1. interstitial H atom in the subsurface layers of the Si/Ti-terminated Ti5Si3(0001) slab, adsorbate density 10.4 H nm⁻² (5/cell), lowest-energy subsurface position of the weakest-bound atom for depths down to 2.15 Å, remaining adsorbates on the surface: rev-vdW-DF2 (remark: this method missed its lab check on pure metals) energy relative to H on the surface -0.45 eV
2. interstitial H in the subsurface of Al-terminated Al3Ti(110), H coverage 10.0 atoms/nm² (7 per cell), most weakly bound atom at its most stable site 2.15–5 Å below the surface, the rest staying adsorbed: RPBE on rescaled rev-vdW-DF2 geometries (remark: the same calculation in rev-vdW-DF2 missed its lab check on pure metals) energy relative to H on the surface 0.36 eV
3. subsurface interstitial H under the Mo/Si-terminated tetragonal MoSi2(110) surface, the most weakly bound atom of an adsorbed layer of 9.3 H atoms/nm² (5 per cell), with the others left on the surface, most stable site 2.15 to 4.3 Å deep: RPBE on rescaled rev-vdW-DF2 geometries (remark: the same calculation in rev-vdW-DF2 missed its lab check on pure metals; reference state: metastable, as a structure with two adatoms bonded lies lower) energy relative to H on the surface 1.26 eV
4. interstitial H atom just below the stepped (211) surface of rhodium, H coverage 15.5 atoms/nm² (11 per cell), most weakly bound atom at its most stable site 2.15–4.3 Å below the surface, the rest staying adsorbed: BEEF-vdW on rescaled rev-vdW-DF2 geometries (remark: the same calculation in rev-vdW-DF2 missed its lab check on pure metals) energy relative to H on the surface 0.58 eV
5. subsurface interstitial H under the Si/Ti-terminated C54-TiSi2(131) surface, axes a < b < c, the most weakly bound atom of an adsorbed layer of 9.5 H atoms/nm² (7 per cell), with the others left on the surface, most stable site up to 2.15 Å deep: BEEF-vdW on rescaled rev-vdW-DF2 geometries (remark: the same calculation in rev-vdW-DF2 missed its lab check on pure metals) energy relative to H on the surface 0.83 eV